When TiTaFe2 intermetallic (space group Fm-3m) is calculated with DFT (r2SCAN), the density of states at the Fermi level with spin-orbit coupling is 0.51 per eV per atom and the cohesive energy with SOC is 5.49 eV per atom.
When aluminum orthophosphate (space group P2_1) is calculated with DFT (r2SCAN), the electron DOS effective mass is 0.57 mₑ, the conduction band effective density of states Nc at 300 K is 1.1e+19 per cm³, the energy separation to the next conduction band is 2.11 eV, the hole effective mass is 3.4 mₑ, the hole density-of-states effective mass is 7.5 mₑ and the valence band effective density of states Nv at 300 K is 5.2e+20 per cm³.
When La3Ta2N5Se2 (space group I4/mmm) is calculated with r2SCAN shifted to the HSE06 gap, the n⊥c (λ = 589 nm) is 3.47 and the refractive index nc at 589 nm is 3.32.
When RbMo3S3 (rubidium molybdenum sulfide) (space group P6_3/m) is calculated with DFT (r2SCAN), the Im ε_inter at ħω = 0.5 eV is 0.00, the Im ε_inter at ħω = 0.75 eV is 0.00, the Im ε_inter at ħω = 1 eV is 0.00, the Im ε_inter at ħω = 1.25 eV is 0.02, the Im ε_inter at ħω = 1.5 eV is 0.82 and the Im ε_inter at ħω = 2 eV is 3.0.